* MnCu2Zn6 (space group C2/m), (010) surface, 5.7 Å film: r2SCAN meta-GGA (remark: not the ground state) total magnetic moment per atom 0.45 μ_B/atom
* orthorhombic V4MgCaO10 (space group Amm2, no. 38): DFT (PBEsol) total magnetic moment per atom 0.25 μ_B/atom
* monoclinic GaMoO3 (010) surface (space group C2/c, no. 15), 9.1 Å thick layer: r2SCAN meta-GGA (remark: not the ground state; doubtful: the cell's symmetry or starting geometry may have kept it from a lower structure) total magnetic moment per atom 0.20 μ_B/atom
* rhombohedral FeNi3 (space group R-3m, no. 166): DFT (PBEsol) total magnetic moment per atom 1.09 μ_B/atom [expt.: Fe0.25Ni0.75 (Pm-3m): saturation moment per atom = 1.22 μB (single crystal, 300 K, atomically ordered, volume magnetization)]
* IrCo5 (space group P-62m), (10-10) surface, 15.1 Å film: DFT (PBEsol) total magnetic moment per atom 1.47 μ_B/atom
* Co3Fe2, (0001)-cut slab, film thickness ~8 Å, {111}-oriented with respect to the parent cubic axes, Ni in place of the outermost Co: PBEsol+SOC total magnetic moment per atom 1.89 μ_B/atom
* MgNd2Ni2 (space group P4/mbm): HSE06 hybrid DFT total magnetic moment per atom 1.28 μ_B/atom
* tetragonal Cr2La3N6 (101) surface (space group I4/mmm, no. 139), 11.2 Å thick layer: r2SCAN meta-GGA (remark: doubtful) total magnetic moment per atom 0.26 μ_B/atom
* NaTl2CrCl6 (space group P-3m1), (11-20) surface, 13.8 Å film: vdW-DF total magnetic moment per atom 0.30 μ_B/atom
* tetragonal Fe4VTi3 (space group P4/mmm, no. 123): DFT (PBEsol) total magnetic moment per atom 0.07 μ_B/atom
* CoCuAl (space group P21/m), (100) surface, 7.7 Å film: DFT (PBEsol) total magnetic moment per atom 0.40 μ_B/atom
* MnCoSn4, (100) film, about 10 Å thick, with Al for the outermost Sn: HSE06 hybrid DFT total magnetic moment per atom 0.84 μ_B/atom
* tetragonal Pt7MnGe2 (space group I4/mmm, no. 139): r2SCAN meta-GGA total magnetic moment per atom 0.45 μ_B/atom
* hexagonal GaMnTiC (10-10) surface (space group P6_3mc, no. 186), 10.2 Å thick layer: r2SCAN meta-GGA (remark: doubtful: the cell isn't fully relaxed) total magnetic moment per atom 0.76 μ_B/atom
* FeCo2Pt (space group P4mm), (110) surface, 5.6 Å film: HSEsol total magnetic moment per atom 1.88 μ_B/atom
* Rh2Ni3 (space group Immm), (001) surface, 6.4 Å film: SOGGA total magnetic moment per atom 0.65 μ_B/atom